Simulation summary

Task: estimate the r²SCAN+rVV10 result for the neutral point defect V_O in AgZn2O(BO3) (space group P1).
Answer: ΔM_tot per vacancy 0.00 Bohr magnetons

Q: What does r2SCAN give for lanthanum borate (space group Pnma)?
A: The E_f is -3.34 eV/atom.